DFT results

Compound & Symmetry & Case & Theory & Remark & Result \\
\hline
NaH2AsO4·H2O & P21/m & - & r2SCAN+rVV10 and r2SCAN & - & frequency ω of the strongest infrared-active mode 2724 cm⁻¹; intensity of the strongest infrared line 5692 km/mol; total infrared absorption intensity 11885 km/mol; largest ω$_{LO}$ among the polar modes 3558 cm⁻¹ \\
MgIn2Se4 & R-3m & - & HSE06 & - & high-frequency dielectric constant 6.14; refractive index 2.48; linear birefringence 0.026; normal-incidence reflectivity from ε$_{∞}$ 0.181; electronic polarisability 28.6 Å³ per formula unit \\
LaMgAuP2 & P3m1 & - & HSE06 + spin-orbit coupling & - & thermopower S (undoped, T = 600 K) 26 μV K⁻¹; thermopower S (undoped, T = 900 K) 36 μV K⁻¹ \\
perovskite SrHfS$_{3}$ & - & holes & HSE06 + spin-orbit coupling & - & thermoelectric power at 300 K and a carrier density of 1e+18 cm⁻³ 454 μV K⁻¹; thermoelectric power at 300 K and a carrier density of 1e+19 cm⁻³ 265 μV K⁻¹; thermoelectric power at 300 K and a carrier density of 1e+20 cm⁻³ 110 μV K⁻¹; thermoelectric power at 300 K and a carrier density of 1e+21 cm⁻³ 46 μV K⁻¹ \\
Pb4SeBr6 & Imm2 & electrons & HSE06 + spin-orbit coupling & - & maximum PF/τ at 300 K 5.7 ×10¹⁰ W/(m K² s); maximum PF/τ at 600 K 14 ×10¹⁰ W/(m K² s); maximum PF/τ at 900 K 20 ×10¹⁰ W/(m K² s) \\
Nb$_{2}$Ir$_{2}$InSb & I$\bar{4}$2d & at 300 K & r²SCAN & - & 50% thermal conductivity accumulation frequency 60 cm⁻¹; 90% thermal conductivity accumulation frequency 152 cm⁻¹ \\
ZrP$_{2}$S$_{6}$ & Fdd2 & - & r²SCAN & - & powder d$_{eff}$ 13.0 pm/V; d$_{max}$ for E(2ω) ∥ E(ω) 20.0 pm/V; Miller's ratio 0.211 pm/V \\
BiMg$_{2}$O$_{2}$(AsO$_{4}$) & Cmcm & holes & r2SCAN + spin-orbit coupling & - & thermoelectric power at 600 K and a carrier density of 1e+18 cm⁻³ 800 μV K⁻¹; thermoelectric power at 600 K and a carrier density of 1e+19 cm⁻³ 602 μV K⁻¹; thermoelectric power at 600 K and a carrier density of 1e+20 cm⁻³ 404 μV K⁻¹; thermoelectric power at 600 K and a carrier density of 1e+21 cm⁻³ 208 μV K⁻¹ \\
RbPt(SO4)2 & P-1 & at 600 K & r²SCAN & - & cutoff frequency for 50% of the phonon heat transport in 100 nm grains 51 cm⁻¹; cutoff frequency for 90% of the phonon heat transport in 100 nm grains 538 cm⁻¹ \\
B31 NiSi & - & at 600 K & r²SCAN & metallic, and in good metals electrons carry most of the heat; by r2SCAN, their part is 79 W/(m K) at 300 K; the lattice part leaves out scattering by electrons, so may be too high & κ$_{lat}$ 5.6 W/(m K); κ$_{L}$ (isotopically pure) 5.6 W/(m K); κ$_{lat}$ (grain size 100 nm) 4.3 W/(m K); lattice heat diffusivity 1.7 mm²/s; C$_{V}$ per unit volume 3.36 MJ/(m³ K); heat-capacity-weighted anharmonic phonon linewidth as a percentage of frequency 2.2 \\
Na2O2 & P-62m & - & r²SCAN & - & n$_{o}$ 1.481; refractive index n$_{c}$ (E ∥ c) 1.642 \\
BiPdSbO6 & P-31c & - & r2SCAN + spin-orbit coupling & The undoped crystal's own electrons and holes change the coefficient by 10 μV/K or more up to 10¹⁸ per cm³ at 900 K, and the second set's often at heavier doping and lower temperature too. Those values hang on the gap, and on giving electrons and holes the same relaxation time. r2SCAN usually makes a gap too narrow. HSE06 gives these bands a gap of 2.10 eV & thermopower S (undoped, T = 900 K) -80 μV K⁻¹ \\
Sr$_{2}$ZnAs$_{2}$ & Ibam & - & r2SCAN+rVV10 & without LO-TO splitting & ω$_{max}$(Γ) 212 cm⁻¹ \\
Co(N$_{2}$H$_{5}$)$_{2}$(SO$_{4}$)$_{2}$ & P$\bar{1}$ & - & r2SCAN+U+rVV10 and HSE06 & - & largest ω$_{LO}$ among the polar modes 3462 cm⁻¹ \\
Y$_{6}$PdBr$_{10}$ & P$\bar{1}$ & - & r2SCAN and r2SCAN+rVV10 & - & static ε$_{r}$ 10.8 \\
CsErZnSe$_{3}$ & Cmcm & - & r2SCAN+rVV10 & - & average self-force constant of Cs 29 N/m; average self-force constant of Er 122 N/m; average self-force constant of Zn 97 N/m; average self-force constant of Se 104 N/m \\